DFT results

At the r2SCAN+rVV10 level, a Si atom (in Cl3Si; bonded to 3 Cl, and to O of the surface) of reacted SiCl4 (split into Cl3Si (on Al and O) and Cl (on Al)) on bare α-Al2O3(0001) (coverage 0.73 per nm²) (remark: other products may be lower) shows a d_min(Si–Cl) of 1.99 Å, a longest Si–Cl bond length of 2.14 Å, a Si(adsorbate)-O(surface) bond distance of 1.63 Å and a height relative to the topmost heavy atom of the surface before adsorption of 1.8 Å.